According to r2SCAN with HSE06 band edges, Sr vacancy in Sr3Ga3SbSi2O14 (P321) (in the growth that favours it most) has a formation energy in the +1 charge state with the Fermi level at the valence band maximum of 4.03 eV, a formation energy in the -1 charge state with the Fermi level at the valence band maximum of 5.88 eV and a formation energy in the -2 charge state with the Fermi level at the valence band maximum of 7.88 eV.
According to r2SCAN+rVV10 with HSE06 band edges, a Se atom occupying an I lattice site (SeI) in Ba3I2S4 (C2/c) (atomic chemical potentials pinned by the products of host decomposition) has a formation energy in the +1 charge state with the Fermi level at the valence band maximum of 0.19 eV, a formation energy in the 0 charge state with the Fermi level at the valence band maximum of 0.92 eV and a formation energy in the -1 charge state with the Fermi level at the valence band maximum of 1.77 eV.
At the r2SCAN+rVV10 with HSE06 band edges level, Y on Cd's site in CdInPS (R3m) (in the growth that favours it most) shows a formation energy in the +1 charge state with the Fermi level at the valence band maximum of 0.26 eV and a formation energy in the 0 charge state with the Fermi level at the valence band maximum of 1.83 eV.
According to r2SCAN+rVV10 with HSE06 band edges, H in an interstitial position (H_i) in Ge3O9Sb2 (P6_3/m) (growth conditions most conducive to defect formation) has a formation energy in the +1 charge state with the Fermi level at the valence band maximum of -1.29 eV and a formation energy in the -1 charge state with the Fermi level at the valence band maximum of 4.14 eV.